Calculated properties

crystal, case, functional, remark, result
"slab model of the orthorhombic Pca21 ZrO2 (101) surface (free-standing, 8 cation layers)", "P along c, adsorption of 1 NH2⁻ on the P+ surface and 1 H⁺ on the P− surface per 37 Å²", r2SCAN+rVV10, not checked against measurements, "polar displacement ratio u_mid/u_bulk (mid-film component along u_bulk) 111 %; magnitude of the in-plane cation–anion polar displacement at the film center 0.220 Å; polar shift of the cation sublattice against the anion sublattice at the slab center, toward the positive face 0.234 Å"
a free-standing (110) film of 8 cation layers cut from polar orthorhombic (Pca21) HfO2, "polar axis c, with 2 × (O replaced by 2 F) on each face per 36 Å² cell", r2SCAN+rVV10, not checked against measurements, polar displacement ratio u_mid/u_bulk (mid-film component along u_bulk) 89 %; magnitude of the in-plane cation–anion polar displacement at the film center 0.256 Å; out-of-plane polar displacement of cations relative to anions at the film centre (magnitude) 0.000 Å